formula, space group, case, functional, calculated energy band gap [eV]
CaTiV2O8, "I-4m2, tetragonal", -, HSE06, 3.12
MnGaSi, "I4/mmm, tetragonal", +1% (001) biaxial strain, r2SCAN, 0.00
Cs4TlCl5, I4, +2.4% uniaxial strain along [100], N12-SX, 5.27
ordered Si0.5Ge0.125Sn0.375, "R3m, rhombohedral", +2% (0001) biaxial strain, TM, 0.00